{"compound": "InAlNSb", "space_group": "Cm, monoclinic", "system": "biaxially strained by -2% in the (010) plane", "method": "DFT-PBEsol", "lattice constant a [Å]": 16.70, "lattice constant b [Å]": 3.268, "lattice constant c [Å]": 5.674, "density [g/cm³]": 6.055, "mean distance to the nearest neighbour [Å]": 2.165, "shortest distance from Al to its first shell of neighbours [Å]": 1.844}